{"compound": "A15 V3Sn", "space_group": "Pm-3n", "method": "rev-vdW-DF2", "remark": "doubtful: the average over energy may be far from the value at the Fermi level itself, and can even change the other way", "density of electronic states g(E) within roughly 0.2 eV on either side of the Fermi level [states/eV per atom]": 1.648}
{"compound": "rhombohedral S2 Se1 Y4", "space_group": "R-3m", "method": "vdW-DF3-opt1", "density of electronic states g(E) within roughly 0.2 eV on either side of the Fermi level [states/eV per atom]": 0.537}
{"compound": "orthorhombic Al1 Co3 Rh3 Ta1", "space_group": "Amm2", "system": "[001]–[010] shear strain: +2.25%", "method": "DFT (PBEsol)", "density of electronic states g(E) within roughly 0.2 eV on either side of the Fermi level [states/eV per atom]": 0.949, "strain energy [meV/atom]": 2.319, "tangential stress [GPa]": 2.594}
{"compound": "tetragonal ordered NiMoSi1.5Ge0.5", "space_group": "P4mm", "method": "DFT (PBEsol)", "density of electronic states g(E) within roughly 0.2 eV on either side of the Fermi level [states/eV per atom]": 0.729}